Calculated properties

Q: What does HISS give for a regular Si-O bond near the interface of Si4O5N2 on Si(001) (1.4 Å into the amorphous Si4O5N2 from interface 1, total charge 0, reaction: among the atoms of Si-O + H2, a step that breaks H-H and forms Si-H and O-H) (remark: one path at one site in one model; the products have a lower arrangement; not checked against measurements)?
A: The energy of the final state relative to the neutral site alone and H2 in the gas is 1.52 eV.

Task: estimate the HISS result for oxygen vacancy near the a-La2O3/a-HfO2 interface (0.5 Å into the amorphous La2O3 from interface 1, total charge 0, reaction: the O vacancy + H2 → 2 H on its cations) (remark: one path at one site in one model; the H2 is bound to the site; not checked against measurements).
Answer: energy of the final state relative to the neutral site alone and H2 in the gas -2.28 eV

Task: estimate the HISS result for an O vacancy near the interface of orthorhombic HfO2(100) on amorphous SiO2 (1.9 Å into the amorphous SiO2 from interface 1, total charge 0, reaction: Si-Si + H2 → Si-H + H-Si) (remark: one path at one site in one model; may include a change elsewhere in the stack; the products have a lower arrangement; not checked against measurements).
Answer: energy of the final state relative to the neutral site alone and H2 in the gas 0.47 eV